DFT results

r²SCAN gives the inner-shell 2p electrons of Mn atoms in L10 platinum manganese (reference: ferromagnetic MnP, in space group 62) a binding energy below the Fermi energy of 639.46 eV, a ΔBE of 0.76 eV, an initial-state CLS of 0.12 eV and a relaxation contribution to the binding energy shift of 0.63 eV. HSE gives the inner-shell 3d5/2 electrons of Pd atoms in C11b Ti₂Pd a binding energy below the Fermi energy of 334.72 eV. r²SCAN predicts that the inner-shell 2p electrons of S atoms in Cu₂HgSnSe₂S₂ in C2 (reference: 2H-TaS2, in space group 194) has a binding energy below the Fermi energy of 161.92 eV, a ΔBE of 1.11 eV, an initial-state CLS of 1.15 eV and a relaxation contribution to the binding energy shift of -0.04 eV. HSE gives the inner-shell 3d5/2 electrons of Nb atoms in Nb₃Al₂C (niobium aluminum carbide) in P4₁32 a binding energy below the Fermi energy of 202.01 eV. r²SCAN gives the inner-shell 3d electrons of Nb atoms in 1T''-niobium ditelluride (reference: niobium, in space group 229) a binding energy below the Fermi energy of 203.32 eV, a ΔBE of 1.02 eV, an initial-state CLS of 1.18 eV and a relaxation contribution to the binding energy shift of -0.16 eV. HSE predicts that the B 1s core level of α-WB in I41/amd has a binding energy below the Fermi energy of 189.11 eV. r²SCAN predicts that the inner-shell 2p electrons of Cu atoms in intermetallic Cu₂Al₃ in P-3m1 (reference: copper, in space group 225) has a binding energy below the Fermi energy of 934.55 eV, a ΔBE of 1.85 eV, an initial-state CLS of 2.00 eV and a relaxation contribution to the binding energy shift of -0.15 eV. r²SCAN predicts that the inner-shell 2p electrons of Zn atoms in intermetallic BaPtZn₃ in Imma (reference: zinc, in space group 194) has a binding energy below the Fermi energy of 1021.42 eV, a ΔBE of -0.38 eV, an initial-state CLS of -0.45 eV and a relaxation contribution to the binding energy shift of 0.06 eV. HSE gives the Pd 3d5/2 core level of LaPd2Si2 in I4/mmm a binding energy below the Fermi energy of 334.32 eV. r²SCAN predicts that the inner-shell 3d electrons of Pd atoms in intermetallic Pd₃In₇ in Im-3m (reference: palladium, in space group 225) has a binding energy below the Fermi energy of 336.72 eV, a ΔBE of 1.64 eV, an initial-state CLS of 0.90 eV and a relaxation contribution to the binding energy shift of 0.74 eV. r²SCAN predicts that the inner-shell 3d electrons of Zr atoms in D023 zirconium trialuminide (reference: zirconium, in space group 194) has a binding energy below the Fermi energy of 178.63 eV, a ΔBE of -0.17 eV, an initial-state CLS of -0.31 eV and a relaxation contribution to the binding energy shift of 0.14 eV. r²SCAN gives the inner-shell 3d electrons of Ag atoms in β′-AgZn in Pm-3m (reference: silver, in space group 225) a binding energy below the Fermi energy of 368.95 eV, a ΔBE of 0.65 eV, an initial-state CLS of 0.72 eV and a relaxation contribution to the binding energy shift of -0.07 eV. r²SCAN gives the inner-shell 2p electrons of Al atoms in intermetallic Mn₄Al₁₁ in P-1 (reference: aluminium, in space group 225) a binding energy below the Fermi energy of 72.33 eV, a ΔBE of -0.37 eV, an initial-state CLS of -0.61 eV and a relaxation contribution to the binding energy shift of 0.24 eV. r2SCAN+U predicts that the inner-shell 2p3/2 electrons of Co atoms in delafossite palladium cobaltate has a binding energy below the Fermi energy of 781.34 eV. r²SCAN gives the Sn 3d core level of Co2MnSn in Fm-3m (reference: white tin, in space group 141) a binding energy below the Fermi energy of 484.55 eV, a ΔBE of -0.35 eV, an initial-state CLS of -0.65 eV and a relaxation contribution to the binding energy shift of 0.29 eV. HSE predicts that the O 1s core level of Sc4O in Cmce has a binding energy below the Fermi energy of 530.52 eV. r²SCAN gives the inner-shell 1s electrons of O atoms in Zr₃O (zirconium oxide) in R32 (reference: IrO2, in space group 136) a binding energy below the Fermi energy of 531.72 eV, a ΔBE of 1.72 eV, an initial-state CLS of 1.16 eV and a relaxation contribution to the binding energy shift of 0.56 eV. r²SCAN gives the inner-shell 2p electrons of Ni atoms in NiP (nickel monophosphide) in Cmc2₁ (reference: NiAl, in space group 221) a binding energy below the Fermi energy of 853.30 eV, a ΔBE of 0.50 eV, an initial-state CLS of 0.65 eV and a relaxation contribution to the binding energy shift of -0.14 eV. r²SCAN predicts that the inner-shell 2p electrons of Mn atoms in tetragonal dimanganese boride (reference: ferromagnetic MnP, in space group 62) has a binding energy below the Fermi energy of 638.68 eV, a ΔBE of -0.02 eV, an initial-state CLS of -0.07 eV and a relaxation contribution to the binding energy shift of 0.05 eV. r²SCAN predicts that the inner-shell 1s electrons of B atoms in Mo₂CoB₂ (molybdenum cobalt boride) in Immm (reference: ZrB2, in space group 191) has a binding energy below the Fermi energy of 187.82 eV, a ΔBE of -0.08 eV, an initial-state CLS of 0.13 eV and a relaxation contribution to the binding energy shift of -0.21 eV. r²SCAN gives the inner-shell 2p electrons of Ni atoms in β1-trinickel silicide (reference: NiAl, in space group 221) a binding energy below the Fermi energy of 852.49 eV, a ΔBE of -0.31 eV, an initial-state CLS of -0.07 eV and a relaxation contribution to the binding energy shift of -0.24 eV. r²SCAN gives the Co 2p core level of CrB-type YCo in Cmcm (reference: CoTe2, in space group 164) a binding energy below the Fermi energy of 778.20 eV, a ΔBE of 0.14 eV, an initial-state CLS of 0.43 eV and a relaxation contribution to the binding energy shift of -0.29 eV. HSE gives the inner-shell 2p3/2 electrons of Mn atoms in τ-manganese aluminum in P4/mmm a binding energy below the Fermi energy of 637.30 eV. r²SCAN predicts that the inner-shell 1s electrons of C atoms in hafnium tin carbide MAX phase (reference: graphite, in space group 194) has a binding energy below the Fermi energy of 282.48 eV, a ΔBE of -1.92 eV, an initial-state CLS of -0.77 eV and a relaxation contribution to the binding energy shift of -1.15 eV.